Compound & Symmetry & System & Functional & Remark & Result \\
\hline
hafnium zirconate & Pc, no. 7 & vacancy-Sc pair (VO–ScHf), polar orthorhombic phase, Hf and Zr in alternate (001) planes, charge +2, spin 1/2, on the O site with 2 Hf and 1 Zr at a mean 2.11 Å, about C1 symmetry, nucleus: Sc with 6 O at 2.05 to 2.24 Å, part of the defect, 2.24 Å from the atom with the most spin & HSE06 hybrid DFT & transition-metal guests' couplings missed their lab check & isotropic component of the ⁴⁵Sc hyperfine interaction -9.24 MHz; axial anisotropic part b of the scandium-45 hyperfine tensor (A∥ = a + 2b) 0.95 MHz \\
monoclinic zirconium(IV) oxide & P2$_{1}$/c, no. 14 & substitutional Li impurity at the Zr site (LiZr), charge -2, spin 1/2, about C1 symmetry, nucleus: Li with 5 O at 1.93 to 2.29 Å, part of the defect, 2.18 Å from the atom with the most spin & PBEsol on HSE06 geometries & this charge is never the stable one & ⁷Li isotropic hyperfine coupling constant -1.51 MHz; lithium-7 axial hyperfine parameter (A∥ − a$_{iso}$)/2 1.58 MHz; C$_{Q}$(⁷Li) -0.07 MHz; Voronoi spin population of the atom -0.003 electrons \\
amorphous In-Zn oxide (In:Zn = 5:1) & - & O atom (bonded to 4 In; 3.86 Å from the defect) at interstitial H (charge +1; as a hydroxyl; nearest metals Zn at 2.4 Å, In at 2.6 Å, Zn at 2.7 Å, In at 2.7 Å and In at 2.8 Å) & HSE06 on r2SCAN geometries & such values missed their lab check; a learned potential made the glass & C_Q(¹⁷O) 1.18 MHz \\
reaction Ru(cymene)(chd)* + O* → Ru(cyclo[CH2CHCHCHCHCH])(cymene)* + OH* on Ru(0001) precovered with 7.5 O per nm² & - & 1.59 nm² cell, chd: 1,3-cyclohexadiene, cymene: p-cymene & optB88-vdW//rev-vdW-DF2 & the same calculation in rev-vdW-DF2 missed its lab check on clean surfaces' barriers; it binds differently on the clean surface; the clean surface's cell may differ in width & coverage-induced shift of the transition-state energy from its clean-surface value, both relative to the gas phase -0.14 eV \\
gas-phase abstraction Pt(MeCp)(CH3)3 + Br → Pt(MeCp)(CH2)(CH3)2 + HBr & - & - & ωB97X-D3(BJ) & - & Hirshfeld atomic charge of platinum in product 1 0.49 e; length of the new bromine–hydrogen bond in the second reaction product 1.42 Å; Mayer bond order between the newly bonded Br and H atoms in the second product 0.99; charge on the bromine centre in the second product by Hirshfeld partitioning -0.10 e \\
SiH$_{2}$Cl$_{2}$* dissociation to SiHCl$_{2}$* + H* over I-precovered (5.9 nm⁻²), Si-terminated C54-TiSi$_{2}$(111) & - & cell cross-section 1.36 nm^2 & optB88-vdW//rev-vdW-DF2 & not checked against measurements; the surface itself rearranges; the layer rearranges into a lower form than its reference; an adsorbed state may be short-lived; the layer has a lower arrangement that the search missed & reaction energy with each species adsorbed separately 0.34 eV \\
anatase TiO2 & I41/amd & Cr on Ti's site, charge +1, spin 1/2, about Cs symmetry & PBEsol on HSE06 geometries & - & total chromium spin population 1.00 electrons; total oxygen spin population -0.05 electrons; total titanium spin population 0.05 electrons \\
Si vacancy with added 3 H near the interface of HfO2/SiO2 on Si0.75Ge0.25(001) strained to Si & - & 3.1 Å into Si$_{0.75}$Ge$_{0.25}$ from interface 1 (top (001) face of Si$_{0.75}$Ge$_{0.25}$, in contact with SiO$_{2}$) & HISS & one site in one model; a nearby site is lower; a lower state of another sort isn't counted; not checked against measurements & reaction energy ΔE of passivation by atom exchange with H$_{2}$ molecules, for a Fermi level in the middle of the Si$_{0.75}$Ge$_{0.25}$ band gap (ΔE < 0 if exothermic) -3.02 eV \\
Pca2₁ ZrO$_{2}$ with 12.5% Ti on the cation sites & - & in-plane lattice fixed to the polar phase's (001) plane at 0% biaxial strain, most stable orientation of this phase, one Zr$_{28}$Ti$_{4}$O$_{64}$ special quasirandom structure & r2SCAN+rVV10 & not checked against measurements & smallest pseudocubic lattice constant 5.017 Å; intermediate axis length of the pseudocubic unit cell 5.057 Å; longest pseudocubic lattice constant 5.260 Å \\
pristine W(110) & - & surface W atom (bonded to 10 W, and to Br of the adsorbate; level with the adsorbate-free surface's top heavy atom; one of 4 alike) beside reacted TiBr4 (split into Br2Ti (on W) and 2 × Br (on W)), 0.88 nm⁻² coverage & r2SCAN on r2SCAN+rVV10 geometries & other products may be lower & Bader charge on W in the ground state 0.08 e; Q$_{Bader}$ of W (final state, incl. core-hole charge) -0.49 e \\
amorphous mixed oxide of indium, gallium and zinc in the atomic proportions 1:3:6 & - & O atom (bonded to 1 In, 1 Ga and 1 Zn; to 2 In, 1 Ga and 1 Zn without the defect; 1.81 Å from the defect) at an O vacancy holding two H (charge +2; as one H on metal and a hydroxyl; the missing O was bonded to 3 In and 1 Zn; nearest metals In at 2.2 Å, In at 2.4 Å, Zn at 2.5 Å, In at 3.1 Å and In at 3.2 Å) & r2SCAN meta-GGA & not checked against measurements; a learned potential made the glass; without the cell's charged background, about 0.2 eV higher per unit of positive charge; with the core hole its sign may differ & initial-state O 1s binding energy relative to the average for oxygen in the defect-free film 0.04 eV; ΔE$_{B}$(O 1s, initial state) with respect to the same site in the defect-free cell 0.09 eV \\
elementary step Pt(CH$_{3}$)$_{2}$(CO)$_{2}$* → Pt(CH$_{2}$)(CH$_{3}$)(CO)$_{2}$* + H* on the I-precovered (5.7 per nm²) Si-terminated PtSi(011) surface, axes b < a < c & - & cell cross-section 1.58 nm^2 & optB88-vdW//rev-vdW-DF2 & the same calculation in rev-vdW-DF2 missed its lab check on clean surfaces' barriers; the surface itself rearranges; it binds differently on the clean surface & coverage-induced shift of the transition-state energy from its clean-surface value, both relative to the gas phase 2.72 eV \\
Zr in place of one Si atom in the top plane of the Ni/Si-terminated NiSi(111) surface & - & axes b < a < c & RPBE on rescaled rev-vdW-DF2 geometries & the same calculation in rev-vdW-DF2 missed its lab check on pure metals & substitutional energy of Zr at the Si site (μ_Zr and μ_Si from the pure solids) -0.21 eV; seg. energy (ref. like site at depth 4.9 Å, negative favors this site) -0.79 eV \\
amorphous SiO2 with 4.1 OH per nm² & - & band of the O-H stretch of hydrogen-bonded OH bonded to Si (one mode per cell) at the reacting site after the step O-H* + (O)2MoCl3* → (O)3MoCl2* + HCl (earlier: MoCl5 binds at O-H and loses Cl as HCl, then the grafted group loses Cl as HCl to another O-H), 1.5 nm² cell & DFT (PBEsol) & such values missed their lab check in r2SCAN+rVV10; one small patch, and a learned potential made the glass; the product may have lower forms & band position (harmonic approximation) 3376 1/cm \\
(CH$_{3}$)$_{3}$CNH$_{2}$ on Ir(111) with 1.9 hfac nm⁻² preadsorbed & - & 1.61 nm² cell, hfac: hexafluoroacetylacetonate & optB88-vdW//rev-vdW-DF2 & the same calculation in rev-vdW-DF2 missed its lab check on clean surfaces & binding energy to the surface (negative if bound) -2.10 eV \\
tantalum(III) nitride & P$\bar{6}$2m, no. 189 & migration of the Ar interstitial, path involves N kick-out, forming Ar_N & RPBE on rescaled r2SCAN geometries & not checked against measurements; the small cell strains the interstitial, raising its energy; the small cell strains the saddle, raising its energy; a lower path may have been missed & 3D migration energy barrier E$_{m}$ without zero-point correction 3.27 eV; 3D diffusion barrier with r2SCAN zero-point correction 3.25 eV \\
the aqueous oxidation of the Si-Sb bond of SiH2(OH)-SbH2 (a cluster model of antimony-doped silicon) by H2SO5 & - & 3 further explicit waters, etchant at 1 mol/L, its parts already together, an alternative to the lowest path found, multistep oxidation & r2SCAN-D4/SMD//B3LYP-D4 & this method missed its lab check & Δ‡G at 25 °C (greatest increase from the reactants or any preceding local minimum) 36.1 kJ/mol \\
OsAl & Pm-3m & Cu on Os's site & r2SCAN meta-GGA & not checked against measurements & solution energy of Cu relative to bulk Cu and bulk Os 0.08 eV \\
O vacancy with added 2 H near the interface of La-doped HfO2/SiO2 on Si(001) & - & interface 2 (first one between SiO$_{2}$ and HfO$_{2}$), 0.2 Å into a-HfO$_{2}$ & TASK & one site in one model; one charge is only metastable; the passivant doesn't stay bonded at the defect; its depth differs with its charge; the same calculation in HSE06 missed its lab check & energy of the +4/+3 charge transition level above the valence-band maximum of silicon 1.37 eV; energy of the +4/+2 charge transition level above the valence-band maximum of silicon -0.26 eV; energy of the +3/+2 charge transition level above the valence-band maximum of silicon -1.89 eV \\
Os$_{2}$Al$_{3}$ & I4/mmm, no. 139 & free-standing (110) slab, 0.88 nm thick,, 4-atomic-layer-thick film & r2SCAN meta-GGA & - & relaxed interlayer spacing d_1,2 (layers numbered from the top) 2.205 Å; relaxed interlayer spacing d_2,3 (layers numbered from the top) 2.177 Å; relaxed interlayer spacing d_3,4 (layers numbered from the top) 2.205 Å \\
amorphous mixed oxide of indium, gallium and zinc in the atomic proportions 2:3:1 & - & Ga atom (bonded to 4 O; 3.58 Å from the defect) at interstitial H (charge -1; as a hydroxyl; nearest metals Ga at 2.4 Å, Ga at 2.8 Å, Zn at 2.8 Å, In at 2.9 Å and In at 3.1 Å) & r2SCAN meta-GGA & not checked against measurements; a learned potential made the glass; it may ionize in a larger cell; metals trap two of the electrons, and in HSE06 such forms are almost never as stable as charge +1; includes a lasting rearrangement of the glass; without the cell's charged background, about 0.2 eV higher per unit of positive charge; with the core hole its sign may differ & initial-state Ga 1s binding energy relative to the average for gallium in the defect-free film -0.01 eV; ΔE$_{B}$(Ga 1s, initial state) with respect to the same site in the defect-free cell -0.10 eV \\
molybdenum hemicarbide & Pbcn, no. 60 & solute Be atoms, chemical-potential range limited by precipitation of the pure elements or by vacancies forming spontaneously, without other compounds as competing phases & r2SCAN meta-GGA & not checked against measurements & equilibrium E$_{a}$ for interstitial diffusion from the ground-state site, Mo-rich 2.47 eV; equilibrium E$_{a}$ for interstitial diffusion from the ground-state site, C-rich 2.73 eV \\
gaseous B(NH2)(NHtBu)2 & - & name: aminobis(tert-butylamino)borane & ωB97M-V//ωB97X-D3(BJ) & not checked against measurements & adiabatic ionization energy 7.73 eV \\
Zn-Sn codoped zincblende AlN with 4.17% and 4.17% of the cations replaced, respectively & - & fully relaxed, single Al$_{44}$Zn$_{2}$Sn$_{2}$N$_{48}$ SQS & r2SCAN meta-GGA & the same calculation in HSE06 missed its lab check & calculated band gap E$_{g}$ (counting any defect levels) 2.62 eV \\